According to r2SCAN meta-GGA, MgAuPd2 (P42/mmc, #131) has an atomic volume of 15.9 A^3/atom.

According to HISS, Sn2Co3Pd4 (C2/m, #12) has an electronic DOS in a window of about ±0.2 eV centered on the Fermi energy of 0.240 states/eV per atom, a spin polarization ratio near the Fermi energy of -9.22 % and a largest on-site spin moment of 2.496 μ_B.

According to DFT (PBEsol), Al3Ga2InP6 (R3, #146) has a formation energy from the elements of -0.44 eV per atom.

According to r2SCAN meta-GGA, Ir2Co3Si5 (P4/mmm, #123) has a formation energy from the elements of -0.31 eV per atom.